Calculated properties

Q: What does DFT (r2SCAN) give for orthorhombic K2UO4 (Cmmm)?
A: The density is 4.225 g/cm³, the mean distance to the nearest neighbour is 2.239 Å, the lattice constant a is 7.935 Å, the lattice constant b is 10.66 Å, the lattice constant c is 3.532 Å and the mean distance from the K site to its 6 nearest neighbours is 2.755 Å.

Q: What does hybrid DFT (HSE06) give for tetragonal Nb2Mo5 (I4/mmm) (uniaxial strain ε = -1.6% along [110])?
A: The calculated band gap is 0.0 eV.

Q: What does DFT (r2SCAN) give for monoclinic ordered Cd0.25Hg0.25Zn0.5Te (Pm)?
A: The calculated band gap is 0.8 eV.

Task: estimate the B3LYP result for monoclinic PbCd3S4 (Pm).
Answer: calculated band gap 2.0 eV